Task: estimate the DFT (LDA) result for a sheet of ordered MoS1.5Se0.5 (space group Pmc21) (4 layers) (remark: doubtful).
Answer: conduction band minimum below the vacuum level 5.58 eV

Q: What does DFT (LDA) give for UFe2P2 (space group I4/mmm)?
A: The electronic DOS in a window of about ±0.4 eV centered on the Fermi energy is 1.564 states/eV per atom and the largest single-site spin moment (m_max) is 0.000 μ_B.

Task: estimate the DFT-r2SCAN result for La3YSc2O6 (space group C2/m).
Answer: electronic DOS in a window of about ±0.4 eV centered on the Fermi energy 0.328 states/eV per atom and ΔH_mix relative to LaYO2 (R-3m) and LaScO2 (R-3m) 4.723 meV per atom

Task: estimate the DFT-PBEsol result for Rh2CoCu2Al5 (space group Amm2).
Answer: total magnetic moment per atom 0.02 μB/atom

Q: What does HISS give for a (100) film of CaNi2Ga2 (about 8 Å thick, with Li for the outermost Ca)?
A: The electronic DOS in a window of about ±0.2 eV centered on the Fermi energy is 0.375 states/eV per atom.

Q: What does DFT-PBEsol give for Fe4PtPd (space group F-43m)?
A: The bulk elastic modulus is 214 GPa.

Q: What does v2-sregTM give for a (110) film of ZrAuZn2 (about 9 Å thick, with Cd for the outermost Zn)?
A: The calculated band gap is 0.00 eV.

Task: estimate the r2SCAN+D4 result for SrPS3 (space group P21/c).
Answer: calculated largest energy gap near the Fermi level 3.545 eV and calculated gap between the highest occupied and lowest unoccupied levels 3.545 eV

Task: estimate the DFT-HSE06 result for Cu substituting for Te (4-fold site) in Ga2Te5 (space group I4/m) (1 in 20).
Answer: substitution energy E_sub 0.42 eV

Q: What does r2SCAN+rVV10 give for Ti4FeRh (space group P4/mmm)?
A: The electronic DOS in a window of about ±0.2 eV centered on the Fermi energy is 0.754 states/eV per atom.

Q: What does r2SCAN+SOC give for a neutral C_i center in RhPdIn2 (space group P4/mmm) (32-atom cell, from the pure elements) (remark: doubtful: it includes the strain energy of another functional's geometry)?
A: The defect formation energy is 3.40 eV.

Task: estimate the SCAN+rVV10 result for a neutral O vacancy in NpOSe (space group P4/nmm) (24-atom cell, from the pure elements) (remark: doubtful: it includes the strain energy of another functional's geometry).
Answer: defect formation energy 5.03 eV

Task: estimate the DFT-HSE06 result for the (100) surface of YRhPO (space group P4/nmm) (7.8 Å film).
Answer: IP 4.33 eV

Q: What does PET-OMAD-S (machine-learned potential) give for AgPd5InSb (space group I4mm) (remark: doubtful: the cell and its end members may not have kept one structure)?
A: The ΔH_mix relative to Ag6InSb (I4/mmm) and Pd6InSb (I4/mmm) is -55.11 meV per atom.

Task: estimate the DFT-HSE06 result for the (010) surface plane of SrAu2SnS4 (space group I222) (15.2 Å film).
Answer: conduction band minimum below the vacuum level 3.88 eV

Task: estimate the r2SCAN+D3(BJ)-ATM result for the (010) surface plane of Mg5VO6 (space group C2/m) (4.5 Å film) (remark: doubtful).
Answer: work function φ 2.97 eV

Task: estimate the DFT (LDA) result for the (100) surface plane of MgNiSn2 (space group Cmmm) (4.6 Å film).
Answer: work function φ 4.33 eV

Q: What does DFT-PBEsol give for a neutral Bi vacancy in half-Heusler YPdBi (space group F-43m) (24-atom cell)?
A: The calculated gap between the highest occupied and lowest unoccupied levels is 0.000 eV.

Task: estimate the BEEF-vdW result for the (10-10) surface plane of MnAl6Si2 (space group P-62m) (11.8 Å film) (remark: doubtful: it includes the strain energy of another functional's geometry).
Answer: γ_surf 1.05 J m-2

Task: estimate the optPBE-vdW result for MgVO2 (space group C2/m).
Answer: largest single-site spin moment (m_max) 2.295 μ_B

Task: estimate the DFT-PBEsol result for the (100) surface plane of MoPd2 (space group Cmcm) (12.3 Å film).
Answer: electronic DOS in a window of about ±0.2 eV centered on the Fermi energy 1.095 states/eV per atom

Q: What does DFT-r2SCAN give for a N_S center (site 4 of 4) in K4PdP2S8 (space group P-1) (1 in 16)?
A: The a-axis lattice constant is 6.488 angstrom, the cell parameter along the b axis is 6.959 angstrom, the lattice constant c is 8.978 angstrom, the mean dopant-site bond length (CN = 2) is 1.832 angstrom and the relative change in volume per atom is -0.476 %.

Task: estimate the PET-OMat-S (machine-learned potential) result for HfPd5In4 (space group P4/mmm).
Answer: C44 37.93 GPa, Voigt-Reuss-Hill Poisson ratio ν_VRH 0.369, longitudinal sound velocity vl (polycrystalline) 3.694 km/s, polycrystalline shear wave velocity 1.684 km/s and elastic-constant Debye temperature TD 214.6 K

Task: estimate the HSEsol result for a neutral V_As center (site 1 of 2) in B4PAs2Sb (space group R3m) (32-atom cell).
Answer: net μ_spin per cell 1 μ_B